a mean-field microkinetic model on optB88-vdW//rev-vdW-DF2 (worse than guessing on published processes) run on thermal Rh ALD (Rh(C₂H₄)₂(acac) + HCOOH) on Rh(100), doses: 10 Pa for 2 s then 100 Pa for 10 s, with 5 s purges, acac: acetylacetonate (remark: this model missed its lab check; the model has no sink for the precursor's carbon, so any that stays limits growth; no growth of Rh, with solid C favoured; that may be false, as this functional puts deposition too far uphill; the cycles swing, perhaps falsely, and their mean is taken) finished: net Rh growth per cycle (300 °C) = 0.097 atoms/nm²